WCl6 adsorbed on bare Ir(111), coverage 0.98 per nm², reacted: split into WCl5 (on Ir) and Cl (on Ir), 1 W-Cl bond opened by r2SCAN+rVV10 (remark: this method missed its lab check; other products may be lower) → reaction energy for chemisorption from the gas, with reaction at the surface (negative = exothermic) -4.22 eV
Br2/W(110), clean surface, coverage 0.88 per nm², reacted: split into 2 × Br (on W), 1 Br-Br bond opened by r2SCAN+rVV10 (remark: this method missed its lab check) → reaction energy for chemisorption from the gas, with reaction at the surface (negative = exothermic) -5.88 eV